{"compound": "Cs2CuBrCl6", "space_group": "I4/mmm", "method": "HSE06", "ΔH_f [eV/atom]": -1.07}
{"compound": "C10H4O2Se4", "space_group": "#2", "method": "LDA", "remark": "doubtful: it includes the strain energy of another functional's geometry", "ΔH_f [eV/atom]": -0.03}
{"compound": "Sc3AlGaN5", "space_group": "#44", "method": "rSCAN", "remark": "doubtful: it includes the strain energy of another functional's geometry", "ΔH_f [eV/atom]": -1.57}
{"compound": "In4SnSb2Se", "space_group": "#40", "method": "PET-OMAD-S (machine-learned potential)", "ΔH_f [eV/atom]": -0.11}
{"compound": "Hf6AlGa2N3", "space_group": "#12", "method": "GGA-PBEsol", "ΔH_f [eV/atom]": -1.15}
{"compound": "YMnIn", "space_group": "C2/m", "method": "vdW-DF-cx", "remark": "doubtful: it includes the strain energy of another functional's geometry", "ΔH_f [eV/atom]": -0.15}
{"compound": "Co2Al2Cu", "space_group": "#160", "method": "vdW-DF2", "remark": "doubtful: it includes the strain energy of another functional's geometry", "ΔH_f [eV/atom]": -0.11}
{"compound": "Ta2MoWS8", "space_group": "#25", "method": "PET-OMAD-S (machine-learned potential)", "remark": "doubtful: it includes the strain energy of another functional's geometry", "ΔH_f [eV/atom]": -1.04}
{"compound": "ordered InAs0.75Sb0.25", "space_group": "#115", "method": "rSCAN", "ΔH_f [eV/atom]": -0.34}
{"compound": "Pt3PdNi4", "space_group": "#99", "method": "PET-OMat-S (machine-learned potential)", "ΔH_f [eV/atom]": -0.06}
{"compound": "RbAlS2", "space_group": "C2/c", "method": "GGA-PBEsol", "ΔH_f [eV/atom]": -1.31}
{"compound": "PtPd3Ge2", "space_group": "#187", "method": "N12", "ΔH_f [eV/atom]": -0.51}
{"compound": "Bi5As4Te", "space_group": "Immm", "method": "r²SCAN", "ΔH_f [eV/atom]": 0.01}
{"compound": "SrLaO4", "space_group": "#12", "system": "C2/m order with 54% unlike pairs", "method": "SevenNet-l3i5 (machine-learned potential)", "ΔH_f [eV/atom]": -2.36}
{"compound": "ZnCdH4F8", "space_group": "#22", "method": "LDA", "remark": "doubtful: it includes the strain energy of another functional's geometry", "ΔH_f [eV/atom]": -2.27}
{"compound": "MgCo2AsP", "space_group": "#42", "system": "Fmm2 order", "method": "r²SCAN", "ΔH_f [eV/atom]": -0.40}
{"compound": "Mg7Sn", "space_group": "#187", "method": "HSE06", "remark": "doubtful: it includes the strain energy of another functional's geometry", "ΔH_f [eV/atom]": -0.05}
{"compound": "InAl4P4As", "space_group": "#160", "method": "HSE06", "ΔH_f [eV/atom]": -0.61}
{"compound": "Cs2CdPb", "space_group": "#63", "method": "r²SCAN", "ΔH_f [eV/atom]": -0.29}
{"compound": "Rb3SbO4", "space_group": "Imm2", "method": "r²SCAN", "ΔH_f [eV/atom]": -1.68}
{"compound": "NaPbCoH6", "space_group": "Cm", "method": "RPA@r2SCAN", "remark": "doubtful: it includes the strain energy of another functional's geometry", "ΔH_f [eV/atom]": 0.08}
{"compound": "CoRh3P4S4", "space_group": "#146", "method": "GGA-PBEsol", "ΔH_f [eV/atom]": -0.79}
{"compound": "Ga2Al5P4As3", "space_group": "#160", "method": "TPSS", "remark": "doubtful: it includes the strain energy of another functional's geometry", "ΔH_f [eV/atom]": -0.52}
{"compound": "Cs2ScI5", "space_group": "#123", "method": "BLYP", "ΔH_f [eV/atom]": -1.53}
{"compound": "Sr2NiH4", "space_group": "I4/mmm", "method": "rSCAN", "ΔH_f [eV/atom]": -0.45}
{"compound": "Na2GeN2", "space_group": "#12", "method": "LDA", "remark": "doubtful: it includes the strain energy of another functional's geometry", "ΔH_f [eV/atom]": 0.05}
{"compound": "V3Re2Al", "space_group": "#123", "method": "GGA-PBEsol", "ΔH_f [eV/atom]": -0.28}
{"compound": "Rh6SnPb", "space_group": "#12", "system": "C2/m order", "method": "PET-OMAD-S (machine-learned potential)", "ΔH_f [eV/atom]": -0.12}
{"compound": "Zn4S2SeTe", "space_group": "#6", "method": "GGA-PBEsol", "ΔH_f [eV/atom]": -0.63}
{"compound": "Mo2NiCo", "space_group": "#123", "method": "r²SCAN", "remark": "doubtful", "ΔH_f [eV/atom]": 0.11}
{"compound": "Ca2Pt4AgSb3", "space_group": "#115", "method": "r²SCAN", "ΔH_f [eV/atom]": -0.72}
{"compound": "CaTiIrAl", "space_group": "#216", "method": "HSE06", "ΔH_f [eV/atom]": -0.50}